Calculated properties

crystal  functional  remark  result
elementary step CCN* + * → CN* + C* on Ir(211)  harmonic transition-state theory on r2SCAN+rVV10//rev-vdW-DF2  the same calculation in rev-vdW-DF2 missed its lab check on barriers  log10 of the forward rate constant in s⁻¹ at 200 °C 3.6; log10 of the forward rate constant in s⁻¹ at 300 °C 5.2; log10 of the forward rate constant in s⁻¹ at 400 °C 6.4; log10 of the reverse rate coefficient in s⁻¹ per surface site at 300 °C, for unit coverages of the reacting species -1.3
surface decomposition of CH$_{2}$NH* to CH$_{2}$N* + H* on the Si termination of Mo$_{3}$Si(110)  harmonic transition-state theory on r2SCAN+rVV10//rev-vdW-DF2  the same calculation in rev-vdW-DF2 missed its lab check on barriers  log10 of the forward rate constant in s⁻¹ at 200 °C -0.3; log10 of the forward rate constant in s⁻¹ at 300 °C 2.1; log10 of the forward rate constant in s⁻¹ at 400 °C 3.8; log10 of the reverse rate coefficient in s⁻¹ per surface site at 300 °C, for unit coverages of the reacting species 2.9; log10 of the fraction of gas-phase collisions with the surface that lead to reaction at 300 °C -0.9
reaction AlH$_{3}$Br* + TaBr$_{4}$* → TaHBr$_{4}$* + AlH$_{2}$Br* on the Al-terminated Al$_{3}$Ta(110) surface  harmonic transition-state theory on optB88-vdW//rev-vdW-DF2  the same calculation in rev-vdW-DF2 missed its lab check on barriers  log10 of the forward rate constant in s⁻¹ at 200 °C, per site at unit coverages 3.2; log10 of the forward rate constant in s⁻¹ at 300 °C, per site at unit coverages 5.0; log10 of the forward rate constant in s⁻¹ at 400 °C, per site at unit coverages 6.2; log10 of the reverse rate coefficient in s⁻¹ per surface site at 300 °C, for unit coverages of the reacting species 6.0
the reaction CH2CH2OH* + O* → CHCH2OH* + OH* on Ru(0001)  harmonic transition-state theory on RPBE//rev-vdW-DF2  -  log10 of the forward rate constant in s⁻¹ at 200 °C, per site at unit coverages -0.6; log10 of the forward rate constant in s⁻¹ at 300 °C, per site at unit coverages 1.8; log10 of the forward rate constant in s⁻¹ at 400 °C, per site at unit coverages 3.5; log10 of the reverse rate coefficient in s⁻¹ per surface site at 300 °C, for unit coverages of the reacting species 5.0